Simulation summary

Task: estimate the r²SCAN result for cubic NaIrSnH$_6$ in F$\bar{4}$3m.
Answer: ε$_{elec}$ from r2SCAN 6.09

Q: What does optB86b-vdW give for monoclinic NbSe$_2$I$_2$ in C2/m?
A: The crystal density is 5.60 g/cm^3 and the energy relative to competing phases is -18 meV per atom.